Computed values

Calculations on the intermetallic Mg$_{3}$Pd$_{2}$In(1 1 0) surface [P4/mmm, no. 123] (4.4 Å film) with vdW-DF3-opt1 (remark: doubtful: it includes the strain energy of another functional's geometry) yield a surface energy per unit area of 1.09 J/m^2. With HSEsol, we obtain for the (1 0 0) surface of hafnium boride Hf$_{2}$B$_{3}$ [Cmcm, no. 63] (3.4 Å film) (remark: doubtful: it includes the strain energy of another functional's geometry) a surface energy per unit area of 3.57 J/m^2. With DFT (PBEsol), we obtain for the Cs$_{2}$Rb$_{2}$OAt$_{2}$(1 0 0) surface [I4/mmm, no. 139] (14.2 Å film) a surface energy per unit area of 0.16 J/m^2. With SCAN+rVV10, we obtain for the (0 1 0) surface of magnesium cadmium zinc selenide MgCdZnSe$_{3}$ [Imm2, no. 44] (6.2 Å film) (remark: doubtful: it includes the strain energy of another functional's geometry) a surface energy per unit area of 0.55 J/m^2. Calculations on the (110) surface of L10 CoNi [P4/mmm] (3.4 Å film) with r²SCAN+SOC (remark: doubtful: it includes the strain energy of another functional's geometry) yield a surface energy per unit area of 2.44 J/m^2. Calculations on the (11-20) surface of Cs2PtF6 [P-3m1] (9.3 Å film) with HSE06 hybrid DFT yield a surface energy per unit area of 0.28 J/m^2. Calculations on the intermetallic RuCuZn$_{2}$(11-20) surface [R-3m, no. 166] (13.4 Å film) with DFT (PBEsol) yield a surface energy per unit area of 1.87 J/m^2. With SevenNet-l3i5+D3(BJ) (machine-learned potential), we obtain for the (100) surface of Sr3SiO [Pnma] (3.5 Å film) a surface energy per unit area of 0.69 J/m^2. Calculations on the intermetallic ScAgSn(10-10) surface [P6$_{3}$mc, no. 186] (11.8 Å film) with r2SCAN meta-GGA yield a surface energy per unit area of 1.35 J/m^2. Calculations on the (1 0 0) surface of strontium aluminum tin germanide Sr$_{3}$Al$_{2}$SnGe [Imm2, no. 44] (8.7 Å film) with HSE06 hybrid DFT (remark: doubtful: it includes the strain energy of another functional's geometry) yield a surface energy per unit area of 0.85 J/m^2. Calculations on the intermetallic RuRh$_{4}$(0 0 1) surface [I4/m, no. 87] (7.5 Å film) with rVV10 (remark: doubtful: it includes the strain energy of another functional's geometry) yield a surface energy per unit area of 2.86 J/m^2. Calculations on the intermetallic ZrTiPdIn(1 1 0) surface [P4mm, no. 99] (12.8 Å film) with rev-vdW-DF2 (remark: doubtful: it includes the strain energy of another functional's geometry) yield a surface energy per unit area of 1.54 J/m^2.